Computed values

surface reaction HCO_ads → CO_ads + H_ads on HfN(100), Hf/N termination by rev-vdW-DF2 (remark: this method missed its lab check; no saddle was found on the path) → maximum energy along the proposed reaction path, relative to the adsorbed reactant 0.78 eV
step Al(CH3)2Cl* → Al(CH3)2* + Cl* on Cl-precovered CoAl(110) (Al/Co termination, 6.6 Cl nm⁻²), lateral cell area: 0.91 nm² by rev-vdW-DF2 (remark: this method missed its lab check on clean surfaces' barriers; an adsorbed state may be short-lived; the program warned about an electronic state; the layer rearranges into a higher form than its reference, and a lower one may exist; no saddle, and the path may rise further) → maximum energy along the proposed reaction path, relative to the adsorbed reactant 0.45 eV
elementary step Ru(CH2CHCHCH2)(CO)3* → Ru(CO)3* + CH2CHCHCH2* on Ru(0001) at an H precoverage of 10.1 nm⁻², lateral cell area: 1.59 nm² by r²SCAN+rVV10//rev-vdW-DF2 (remark: the same calculation in rev-vdW-DF2 missed its lab check on clean surfaces' barriers; a ligand is bound by another atom than usual; the barrier may be too high, as the path starts above the reactants' lowest state; the search may have missed a lower arrangement of the layer; no saddle was found on the path) → maximum energy along the proposed reaction path, relative to the adsorbed reactant 0.98 eV
reaction Al(N(CH3)2)I2* → Al(N(CH3)2)I* + I* on Al-terminated D023-ZrAl3(110) by optB88-vdW//rev-vdW-DF2 (remark: the same calculation in rev-vdW-DF2 missed its lab check; no saddle was found on the path; the top lies below the separated reactants or products) → maximum energy along the proposed reaction path, relative to the adsorbed reactant -0.08 eV, barrier along the proposed path, relative to the gas-phase reactant -2.89 eV